Simulation summary

## Mn substituting for Ni at the Σ5 (310)[001] symmetric tilt grain boundary in fluorite NiSi2, substituting on the most compressed Ni site, one solute atom per 0.92 nm²
r2SCAN meta-GGA results
remark: not checked against measurements
segregation energy relative to a substitutional site in bulk NiSi<sub>2</sub> (negative = favorable segregation): 1.13 eV

## P substituting for Si at the coincidence interface of Si-terminated NiSi2(111) with Ti-terminated TiN(111), one solute atom per 0.88 nm², matched at 7:12 surface cells, rotated by 10.9°, TiN strained by -2.8% and -2.8%
GGA-PBEsol results
remark: not checked against measurements; an idealized interface, with no sites tried inside the TiN
ΔE<sub>seg</sub> for the lowest-energy segregation site, bulk NiSi<sub>2</sub> substitutional reference (negative = attractive): -0.78 eV